Calculated properties

formula  symmetry  system  measured  functional  result
ZnBeSe2  I-42d  -  -  DFT-r2SCAN  κL along the highest-κ direction at 300 K (r2SCAN, BTE) 18.15 W m⁻¹ K⁻¹
LiSi2N3  Cmc21  -  -  DFT-r2SCAN  κL along the highest-κ direction at 300 K (r2SCAN, BTE) 70.14 W m⁻¹ K⁻¹
B-type yttrium(III) oxide  -  -  -  DFT-r2SCAN  κL along the highest-κ direction at 300 K (r2SCAN, BTE) 5.38 W m⁻¹ K⁻¹
ZnAlSbTe  R3m, no. 160  -  -  DFT-r2SCAN  κL along the highest-κ direction at 300 K (r2SCAN, BTE) 16.11 W m⁻¹ K⁻¹
PtIn6Ge2O9  Fm-3m  -  -  DFT-r2SCAN  κL along the highest-κ direction at 300 K (r2SCAN, BTE) 2.08 W m⁻¹ K⁻¹
TlNbO4  P2/c  -  -  DFT-r2SCAN  κL along the highest-κ direction at 300 K (r2SCAN, BTE) 6.90 W m⁻¹ K⁻¹
InGa4Sb5  Imm2  temperature: 300  Ga0.8In0.2Sb (alloy, F-43m): thermal conductivity = 0.068 W/(cm K) (polycrystal, 300 K)  DFT-r2SCAN  κL along the highest-κ direction at 300 K (r2SCAN, BTE) 18.94 W m⁻¹ K⁻¹; isotropic average of the lattice thermal conductivity tensor at 300 K without isotopic disorder (phonon Boltzmann equation, r2SCAN meta-GGA) 16.38 W m⁻¹ K⁻¹; relative weight of four-phonon processes in the scattering of heat-conducting phonons at 300 K (r2SCAN Boltzmann transport) 14.1 %; cutoff MFP giving half of the total lattice thermal conductivity at 300 K by the BTE with the r2SCAN meta-GGA 358.5 nm; a-axis lattice thermal conductivity at 300 K (r2SCAN, phonon BTE) 18.94 W m⁻¹ K⁻¹; BTE-calculated b-direction phonon thermal conductivity κph at 300 K in r2SCAN 14.12 W m⁻¹ K⁻¹
SrCaMgAs2  Cmc2_1, no. 36  -  -  r2SCAN+rVV10  κL along the highest-κ direction at 300 K (r2SCAN, BTE) 3.61 W m⁻¹ K⁻¹